First-principles data

Calculations on a shorted FeCAP made of (001)-oriented Pca21 Hf$_{0.5}$Zr$_{0.5}$O$_2$ and (100)-oriented, oxygen-terminated RuO$_2$ electrodes (8 cation planes thick, ordered alloy, rutile RuO2 strained to fit the film, abrupt single-domain model, polarization counted from cubic fluorite, with 1 O added for each outermost cation at its top interface, polarized toward the top interface, at the interface that the polarization points toward) with r2SCAN+rVV10 (remark: not checked against measurements; the film reconstructed here) yield an areal density of contacts from the film's Hf to the electrode's Ru of 5.0 per nm², a shortest length of contacts from the film's Hf to the electrode's Ru of 3.30 Å and a mean length of contacts from the film's Hf to the electrode's Ru of 3.47 Å.

Calculations on an O atom (bonded to 2 In and 3 Zn at 2.05 to 2.44 Å) in amorphous oxide of In and Zn in the atomic ratio 1:5 (pristine structure from quench run 5) with LAK on r2SCAN geometries (remark: such values missed their lab check; a learned potential made the glass) yield a quadrupole coupling C_Q of ¹⁷O of -1.26 MHz.

Calculations on $\mathrm{Sr_{Zr}}$-$\mathrm{Si_{Zr}}$ in monoclinic ZrO$_2$ (charge -1, spin 1/2, about C1 symmetry, nucleus: Sr with 8 O at 2.27 to 3.05 Å, part of the defect, 4.59 Å from the atom with the most spin) with HSE06 hybrid DFT (remark: this charge is never the stable one; the isotropic part lacks core polarization) yield a principal ⁸⁷Sr hyperfine value (smallest in size) of -1.62 MHz, a principal ⁸⁷Sr hyperfine value (middle in size) of -1.64 MHz and a principal ⁸⁷Sr hyperfine value (largest in size) of -5.72 MHz.

With HSE06 hybrid DFT, we obtain for $\mathrm{Zn_{Al}}$-$\mathrm{Cl_{O}}$ in alpha-Al$_2$O$_3$ in R-3c, #167 (lowest-energy configuration for each charge state) (remark: the supercell may bias an open shell's anisotropy; not checked against measurements) a lowest principal value of the elastic dipole (positive if it expands the crystal) (charge +1, Fermi level at the valence band top) of 23.1 eV, a middle principal value of the elastic dipole (positive if it expands the crystal) (charge +1, Fermi level at the valence band top) of 25.5 eV and a highest principal value of the elastic dipole (positive if it expands the crystal) (charge +1, Fermi level at the valence band top) of 35.4 eV.